Hf2NbSe3Te3 (P3m1), -2% biaxial strain in the (0001) plane / r²SCAN+rVV10 / volume: 25.9 A^3/atom
Pt4 Se8 Te2 Zr1 (P3m1, no. 156) / HSE06+D3(BJ) (remark: doubtful: it includes the strain energy of another functional's geometry) / enthalpy of formation: -0.55 eV/atom
Ag1 F2 H1 (R-3m, no. 166), biaxially strained by +2% in the (0001) plane / PBEsol / volume: 14.0 A^3/atom
Li1 Na1 S1 Se3 V2 (C2/m, no. 12) / HSE06 / average electron effective mass: 0.57 m_e
Rh7 V1 (P-6m2, no. 187), same cell size and shape as VCo7 / SevenNet-l3i5 (machine-learned potential) / stiffness matrix element C44: 92.51 GPa / Poisson's ratio νH in the Hill approximation: 0.246 / polycrystalline longitudinal elastic wave velocity vl: 5.062 km s⁻¹ / vt (polycrystal): 2.940 km s⁻¹ / θD from elastic constants: 439.1 K
Cd4 S1 Se2 Te1 (P-4m2, no. 115) / PBEsol (remark: without LO-TO splitting) / highest Γ-point phonon frequency: 250 cm⁻¹
Ba1 Sr1 Te4 Tl4 (P2/m, no. 10) / r²SCAN+rVV10 / calculated E_gap: 1.35 eV
In4O3 (I4/mmm) / revTPSS / N(E) within ~0.2 eV of EF: 0.310 states/eV per atom
Fe1 Ge4 Ni1 Y2 (Amm2, no. 38) / r2SCAN / calculated E_gap: 0.00 eV
Hg1 Mg1 Te2 (C2/c, no. 15) / DSH / calculated E_gap: 1.64 eV
Al4 Ir1 Rh3 (P4/mmm, no. 123) / r2SCAN / mass density: 9.537 g cm⁻³ / average nearest-neighbor distance: 2.579 angstrom / a-axis lattice constant: 2.980 angstrom / unit cell dimension c: 11.94 angstrom / ⟨d⟩ from the Ir site to its 8 NNs: 2.595 angstrom
H7 Rb3 Si1 (P4/mbm, no. 127) / PET-MAD-S 1.6 (machine-learned potential) / volume: 15.8 A^3/atom